Computed values

## YAuO3 [Pbcm]
r2SCAN meta-GGA results
crystal density: 8.29 g/cm³
energy relative to competing phases: -28 meV/atom
cohesion energy: 5.29 eV atom⁻¹

## Pd3Ag8 [C2/m]
r2SCAN meta-GGA results
crystal density: 10.79 g/cm³
energy relative to competing phases: 0 meV/atom
cohesion energy: 3.27 eV atom⁻¹
DOS(E_F): 0.24 per eV per atom

## HgZnSn2Sb4 [I-4]
r²SCAN+rVV10 results
crystal density: 6.30 g/cm³
energy relative to competing phases: 26 meV/atom
cohesion energy: 2.59 eV atom⁻¹
DOS(E_F): 0.003 per eV per atom

## HoMn6Sn6 [P6/mmm]
r2SCAN meta-GGA results
crystal density: 7.99 g/cm³
energy relative to competing phases: 3 meV/atom
DOS(E_F): 0.52 per eV per atom